β-lead(IV) oxide(100) (P4_2/mnm, no. 136), 7.5 Å film by GW (G₀W₀@r²SCAN) -> computed lowest direct bandgap 1.810 eV
Zr2Pt3Si4 (Cmce, no. 64) by r²SCAN -> a 5.464 angstrom, lattice parameter b 14.33 angstrom, lattice parameter c 7.184 angstrom, density ρ 10.39 g cm⁻³, average nearest-neighbor distance ⟨dNN⟩ 2.528 angstrom, separation of the closest pair of atoms 2.403 angstrom
1T-niobium ditelluride, isolated sheet, 2 layers by rVV10 -> electron work function 4.77 eV
MgZnS2(001) (Pnma, no. 62), 6.9 Å film by HISS -> CBM depth below vacuum 2.86 eV
Pd2Co2Ni2Si2Ge (Pm, no. 6) by SOGGA -> density of states N(E) averaged over approximately EF ± 0.4 eV 0.818 states/eV per atom, ΔE_mix vs. Amm2 Pd2Co2Ni2Ge3 and Amm2 Pd2Co2Ni2Si3 -12.51 meV/atom
M-yttrium tantalate, Sr substituting for Y, 1 in 4 by AM05 (remark: doubtful: the moment doesn't fit the electron count, so bands are partly filled on this k-mesh) -> total magnetic moment per cell 0.777 Bohr magnetons, largest atomic spin magnetic moment 0.082 Bohr magnetons
CrCu8(110) (I4/mmm, no. 139), 10.8 Å film by r²SCAN -> surface energy γ 1.72 J m-2
La2Pd2Si3Ge (Amm2, no. 38) by SCAN+rVV10 -> density of states N(E) averaged over approximately EF ± 0.4 eV 0.364 states/eV per atom